| Compound | Symmetry | System | Method | Specific surface energy [J/m^2] |
|---|---|---|---|---|
| tetragonal SnSr₂Sb₂ (100) | No. 127 | 8.2 Å film | GGA-PBEsol | 0.57 |